Calculated properties

Ta2WMn (Fm-3m), (110) surface, 8.8 Å film
functional: PET-OMat-S (machine-learned potential)
specific surface energy: 2.70 J m-2

Ni5Al3 (Pbam)
functional: BLYP
remark: doubtful: it includes the strain energy of another functional's geometry
E_form: -0.54 eV atom⁻¹

Pd9AuSn2 (P4/mmm), neutral Sn vacancy, 24-atom cell
functional: PBEsol
density of electronic states g(E) within roughly 0.4 eV on either side of the Fermi level: 0.923 states/eV per atom

(101)-oriented CoCuSn4 surface (P4/mmm), 3.6 Å thick
functional: r²SCAN
remark: doubtful: the cells may be in different spin or electronic states, so their differences needn't come from the stated change
E_vac − EF: 4.29 eV

(0001)-oriented hcp Ca surface (P63/mmc), 19.2 Å thick
functional: r2SCAN+D4
E_vac − EF: 3.09 eV
measured: Ca (Fm-3m): work function = 2.8 eV (average of many determinations)

ZrPdSi (P-62m)
functional: r2SCAN+SOC
remark: doubtful: it includes the strain energy of another functional's geometry
E_form: -1.00 eV atom⁻¹

(10-10)-oriented Fe2PtNi surface (R-3m), 6.0 Å thick
functional: HSE06
density of electronic states g(E) within roughly 0.2 eV on either side of the Fermi level: 0.291 states/eV per atom
spin polarization P close to the Fermi level: -16.43 %
largest local magnetic moment (spin contribution): 3.451 μ_B

HfPtGe (Pnma)
functional: mBEEF
remark: doubtful: it includes the strain energy of another functional's geometry
E_form: -1.02 eV atom⁻¹

A15 Nb3Au, substitutional Zn impurity at the Nb site (ZnNb), site fraction 1/24
functional: r²SCAN
density of electronic states g(E) within roughly 0.4 eV on either side of the Fermi level: 1.023 states/eV per atom

Ba5V5O14 (P-3m1)
functional: mBEEF
remark: doubtful: it includes the strain energy of another functional's geometry
E_form: -2.99 eV atom⁻¹

TaNi6Zn (P4/mmm), Nb substituting for Ta, 1 in 4
functional: r2SCAN+rVV10
density of electronic states g(E) within roughly 0.4 eV on either side of the Fermi level: 0.746 states/eV per atom

MoNi14Ga (P4/mmm), neutral Ni monovacancy (VNi) (site 1 of 5), 32-site supercell
functional: PBEsol
density of electronic states g(E) within roughly 0.4 eV on either side of the Fermi level: 1.286 states/eV per atom
spin polarization P close to the Fermi level: -35.98 %
cell spin magnetic moment: 9.021 μ_B
largest local magnetic moment (spin contribution): 0.771 μ_B

ordered AlP0.2As0.8 (Imm2)
functional: PBEsol
atomic volume: 22.4 Å^3/atom

Cs4KH5 (R-3m)
functional: PBEsol
remark: without LO-TO splitting
maximum zone-center phonon frequency (no LO-TO splitting): 724 1/cm

Mn2VS4 (C2/m)
functional: PBEsol
density of electronic states g(E) within roughly 0.2 eV on either side of the Fermi level: 0.738 states/eV per atom
spin polarization P close to the Fermi level: -38.43 %
largest local magnetic moment (spin contribution): 2.051 μ_B

Ba2Mg3In4Al (P-4m2), substitutional Pb impurity at the In site (PbIn) (site 3 of 3), site fraction 1/16
functional: HSE06
density of electronic states g(E) within roughly 0.4 eV on either side of the Fermi level: 0.356 states/eV per atom

(100)-oriented Fe3Ni2 surface (Pmna), 8.0 Å thick
functional: BEEF-vdW
density of electronic states g(E) within roughly 0.2 eV on either side of the Fermi level: 1.032 states/eV per atom
spin polarization P close to the Fermi level: -69.43 %
largest local magnetic moment (spin contribution): 2.780 μ_B

TaCo2Ga (Fm-3m)
functional: HSE06
net magnetic moment μ: 0.50 μB/atom

Co8Cu (I4/mmm), neutral Co monovacancy (VCo) (next to 11 Co and 1 Cu), 27-site supercell
functional: r²SCAN
average outward displacement of the defect's nearest neighbors: -0.010 Å
maximum change in position of a host atom: 0.059 Å

(100)-oriented AgAl8 surface (I4/mmm), 12.8 Å thick
functional: r²SCAN
density of electronic states g(E) within roughly 0.2 eV on either side of the Fermi level: 0.405 states/eV per atom

BiInO3 (Pna21), (010) surface, 11.3 Å film
functional: HSE06
mean nearest-neighbour (NN) spacing: 2.108 Å
separation of the film's two opposite outermost atomic planes: 10.19 Å
smallest interatomic separation: 2.018 Å

Sc6Zn5Si (Cmmm)
functional: PBEsol
atomic volume: 17.7 Å^3/atom

Y2NBi (P4/nmm), (100) surface, 9.0 Å film
functional: HSE06
computed lowest direct bandgap: 0.699 eV

AuAg4In (P3m1)
functional: SOGGA
remark: doubtful: it includes the strain energy of another functional's geometry
E_form: 0.03 eV atom⁻¹